Crystal & Space group & Case & Theory & Remark & Result \\
\hline
HZO & No. 4 & interstitial Cu ($\mathrm{Cu_{i}}$), ordered phase of the alloy & HSE06 & a lower state may be missing; the carriers may be the host's own; less sure for a partly filled d or f shell; the host's gap may be too narrow; this method missed its lab check & transition level ε(+3/+2) measured from the VBM 0.38 eV; transition level ε(+3/+2) measured down from the CBM 5.36 eV; transition level ε(+2/+1) measured from the VBM 2.15 eV; transition level ε(+2/+1) measured down from the CBM 3.60 eV; transition level ε(+1/-1) measured from the VBM 4.63 eV; transition level ε(+1/-1) measured down from the CBM 1.12 eV \\
Mg on Sn's site in free-standing monolayer 1T-SnS2 & - & - & HSE06 & the defect holds the carrier little better than the perfect sheet does; the same atoms are lower as another defect; a charge is only barely stable; such values missed their lab check & transition level ε(+2/+1) measured from the VBM 0.15 eV; transition level ε(+2/+1) measured down from the CBM 2.37 eV; ε(+2/+1) − E$_{vac}$ -7.29 eV \\